Ga3AsTe3 in Cm | r²SCAN+rVV10 | reflectance (450 nm): 39 % | reflectance (550 nm): 38 % | reflectance (633 nm): 36 % | reflectance (650 nm): 35 %
La4Bi2Te in I-42d | r²SCAN+rVV10 | reflectance (450 nm): 33 % | reflectance (550 nm): 31 % | reflectance (633 nm): 24 % | reflectance (650 nm): 26 %